{"formula": "C₁₃H₁₄O₄", "sg": "P-1", "xc": "HSE", "computed minimum direct band gap [eV]": 5.93, "computed band gap in the presence of spin-orbit coupling [eV]": 5.89}
{"formula": "Pb₆Sb₂O₁₃", "sg": "Imm2", "xc": "HSE", "computed minimum direct band gap [eV]": 2.46, "computed band gap in the presence of spin-orbit coupling [eV]": 2.17, "computed spin-orbit-corrected direct band-gap energy [eV]": 2.39}
{"formula": "SrAu₂SiSe₄", "sg": "I222", "xc": "HSE", "computed minimum direct band gap [eV]": 1.73, "computed band gap in the presence of spin-orbit coupling [eV]": 1.30, "computed spin-orbit-corrected direct band-gap energy [eV]": 1.69}
{"formula": "germanium(II) oxide", "sg": "Pca2₁", "xc": "r²SCAN+rVV10", "computed minimum direct band gap [eV]": 2.26}
{"formula": "RbBiOsO6", "sg": "P312", "xc": "r²SCAN", "computed minimum direct band gap [eV]": 0.99, "computed band gap in the presence of spin-orbit coupling [eV]": 0.63}
{"formula": "CaZn2P2", "sg": "P-3m1", "xc": "GW (G0W0 from r²SCAN)", "computed minimum direct band gap [eV]": 2.04, "quasiparticle weight at the valence band maximum": 0.77, "renormalisation factor Z at the conduction-band minimum": 0.79, "computed band gap in the presence of spin-orbit coupling [eV]": 1.76, "computed spin-orbit-corrected direct band-gap energy [eV]": 2.03}
{"formula": "Rb₅PSe₄F₂", "sg": "Amm2", "xc": "r²SCAN+rVV10", "computed minimum direct band gap [eV]": 1.99}
{"formula": "RbNaSnO₃", "sg": "C2/c", "xc": "HSE", "computed minimum direct band gap [eV]": 3.76, "computed band gap in the presence of spin-orbit coupling [eV]": 3.75, "computed spin-orbit-corrected direct band-gap energy [eV]": 3.75}
{"formula": "FrFePO₄·6H₂O", "sg": "Imm2", "xc": "HSE", "computed minimum direct band gap [eV]": 3.65, "computed band gap in the presence of spin-orbit coupling [eV]": 3.58}
{"formula": "RbCuO₂", "sg": "Cmcm", "xc": "HSE", "computed minimum direct band gap [eV]": 3.42, "computed band gap in the presence of spin-orbit coupling [eV]": 3.02}
{"formula": "AlSCl", "sg": "Pca21", "xc": "HSE", "computed minimum direct band gap [eV]": 5.75, "computed band gap in the presence of spin-orbit coupling [eV]": 5.63}
{"formula": "Nd2Ti4O11", "sg": "C2/c", "xc": "r²SCAN", "remark": "4f levels left out", "computed minimum direct band gap [eV]": 3.69}
{"formula": "CaLaTi₂O₆", "sg": "Pc", "xc": "r²SCAN+U", "computed minimum direct band gap [eV]": 0.69}
{"formula": "LaCuSnS₃", "sg": "P2₁/m", "xc": "HSE", "computed minimum direct band gap [eV]": 1.55, "computed band gap in the presence of spin-orbit coupling [eV]": 1.53, "computed spin-orbit-corrected direct band-gap energy [eV]": 1.53}
{"formula": "NaFeSe₂", "sg": "C2/c", "xc": "r²SCAN", "computed minimum direct band gap [eV]": 1.36}
{"formula": "AcMnIO₆", "sg": "P312", "xc": "HSE", "computed minimum direct band gap [eV]": 2.47, "computed band gap in the presence of spin-orbit coupling [eV]": 2.43}
{"formula": "La₂BiH₃", "sg": "C2/m", "xc": "HSE", "computed minimum direct band gap [eV]": 1.09, "computed band gap in the presence of spin-orbit coupling [eV]": 0.60, "computed spin-orbit-corrected direct band-gap energy [eV]": 0.78}
{"formula": "Cs2CaP2O6", "sg": "R-3m", "xc": "HSE", "computed minimum direct band gap [eV]": 7.22, "computed band gap in the presence of spin-orbit coupling [eV]": 6.61}
{"formula": "cesium manganese iodide", "sg": "P6₃/mmc", "xc": "HSE", "computed minimum direct band gap [eV]": 3.89, "computed band gap in the presence of spin-orbit coupling [eV]": 3.69}
{"formula": "Ag3TaBr2Cl6", "sg": "C2/m", "xc": "HSE", "computed minimum direct band gap [eV]": 2.21, "computed band gap in the presence of spin-orbit coupling [eV]": 2.09, "computed spin-orbit-corrected direct band-gap energy [eV]": 2.11}
{"formula": "MgAuF₆", "sg": "C2/c", "xc": "HSE", "computed minimum direct band gap [eV]": 2.52, "computed band gap in the presence of spin-orbit coupling [eV]": 2.43}
{"formula": "Tl₂Sc₂NpS₆", "sg": "C2/m", "xc": "HSE", "computed minimum direct band gap [eV]": 2.18}
{"formula": "CsLiZnTe₂", "sg": "I-4m2", "xc": "HSE", "computed minimum direct band gap [eV]": 2.49, "computed band gap in the presence of spin-orbit coupling [eV]": 2.19, "computed spin-orbit-corrected direct band-gap energy [eV]": 2.19}
{"formula": "thallium(I) tungstate", "sg": "P-3m1", "xc": "GW (G0W0 from r²SCAN)", "computed minimum direct band gap [eV]": 5.26, "quasiparticle weight at the valence band maximum": 0.78, "renormalisation factor Z at the conduction-band minimum": 0.83, "computed band gap in the presence of spin-orbit coupling [eV]": 4.83, "computed spin-orbit-corrected direct band-gap energy [eV]": 5.05}